Task: estimate the r2SCAN+rVV10 result for an Ag(111) [Fm-3m]/MnS(100) [Fm-3m] junction.
Answer: d_min (film–substrate) 2.77 Å and interface dipole barrier 0.581 eV

Q: What does HSE06 with r2SCAN's spin-orbit shift give for a Mo₀.₇₅W₀.₂₅Se₂/GaTe van der Waals heterostructure?
A: The computed band gap Eg of GaTe is 2.11 eV and the computed band gap Eg of Mo₀.₇₅W₀.₂₅Se₂ is 1.78 eV.

Q: What does HSE06 with r2SCAN's spin-orbit shift give for a WS₂/MoSi₂N₄ van der Waals heterostructure?
A: The computed band gap Eg of MoSi₂N₄ is 2.40 eV and the computed band gap Eg of WS₂ is 2.04 eV.

Task: estimate the r2SCAN+rVV10 result for a ZrAl₃(001) [I4/mmm]/Nb(110) [Im-3m] junction, lattice match 2.
Answer: interface separation energy 3.92 J/m^2, d_min (film–substrate) 2.68 Å and contact potential Vc -0.517 eV

Task: estimate the r2SCAN+rVV10 with HSE06 band edges result for a BaO(100) [Fm-3m]/VFeSb(100) [F-43m] stack, lattice match 2.
Answer: valence band lineup (BaO measured from VFeSb) -1.68 eV and conduction band lineup (BaO measured from VFeSb) 0.101 eV

Q: What does r2SCAN+rVV10 with HSE06 band edges give for P4/mmm PdHg(110) on C2/m Al2O3(100) (remark: this method failed a lab check: a barrier's change between two metals on one substrate)?
A: The barrier height ΦBn is 2.63 eV and the barrier height ΦBp is 4.01 eV.

Task: estimate the r²SCAN result for Zr₂Nb₂C₃ [C2/m].
Answer: shear elastic modulus 141 GPa and Young's modulus E 344 GPa

Q: What does r2SCAN+rVV10 give for CuAu(101) on top of TiO2-terminated SrTiO₃(001) (cubic perovskite structure)?
A: The interface spacing is 2.25 Å.

Task: estimate the r2SCAN+rVV10 result for Cmc21 BaMgF4(010) on Fd-3m Ge(100), fit 2.
Answer: interface separation energy 0.388 J/m^2, d_min (film–substrate) 2.35 Å and interface dipole barrier -1.09 eV

Q: What does r2SCAN+rVV10 give for a LaTe(100) [Fm-3m]/AlInN₂(010) [Pmc2₁] [wurtzite (10-10)] junction (remark: this method failed a lab check: work of separation)?
A: The interface separation energy is 1.60 J/m^2.

Q: What does r2SCAN+rVV10 with HSE06 band edges give for a KCl(100) [Fm-3m]/PbSe(100) [Fm-3m] stack, lattice match 2?
A: The valence band lineup (KCl measured from PbSe) is -2.89 eV and the conduction band lineup (KCl measured from PbSe) is 3.40 eV.

Task: estimate the HSE06 with r2SCAN's spin-orbit shift result for a Mo₀.₇₅W₀.₂₅Te₂/PtSeS van der Waals heterostructure.
Answer: computed band gap Eg of PtSeS 2.11 eV and computed band gap Eg of Mo₀.₇₅W₀.₂₅Te₂ 1.33 eV